DFT results

1. 2H-aluminum nitride, O interstitial, charge -1, spin 1/2, about Cs symmetry: HSE06 (remark: this charge is never the stable one) spin population summed over all Al atoms 0.03 electrons, spin population summed over all N atoms 0.73 electrons, spin population summed over all O atoms 0.24 electrons
2. θ-aluminum oxide (space group C2/m, no. 12), O-site vacancy, charge -1, spin 1/2, on the O site with 3 Al at a mean 1.79 Å, about Cs symmetry: DD-PBE0 on HSE06 geometries spin population summed over all Al atoms 0.69 electrons, spin population summed over all O atoms 0.31 electrons
3. alpha-quartz silica, defect pair of substitutional Al on the Si site and substitutional C on the Si site, charge 0, spin 1/2, about C1 symmetry: r2SCAN on HSE06 geometries spin population summed over all Al atoms 0.00 electrons, spin population summed over all C atoms 0.00 electrons, spin population summed over all O atoms 1.01 electrons, spin population summed over all Si atoms -0.01 electrons